SnSi3C2Ge2 in Pmm2, -1.2% biaxial strain in the (100) plane; PET-MAD-S 1.6 (machine-learned potential) (remark: doubtful: it relaxed to a cell whose proportions differ from the given one's by over 8%); E(ε) − E(0) 3.438 meV per atom; mean in-plane stress (negative in compression) -2.587 GPa
AlNbO$_{4}$ in Cmmm, orthorhombic, +3% uniaxial strain along [001], other dimensions held; DFT-PBE; E(ε) − E(0) 13.46 meV per atom; uniaxial stress (tension positive) 13.52 GPa
TiHfCN in P4/mmm, +1% biaxial strain in the (001) plane; PET-OMat-S (machine-learned potential); E(ε) − E(0) 3.622 meV per atom; mean in-plane stress (negative in compression) 5.087 GPa
Co$_{3}$Ni$_{5}$Si$_{8}$ in Pm, monoclinic, +2% uniaxial strain along [001], other dimensions held; SevenNet-l3i5 (machine-learned potential); E(ε) − E(0) 3.008 meV per atom; uniaxial stress (tension positive) 3.925 GPa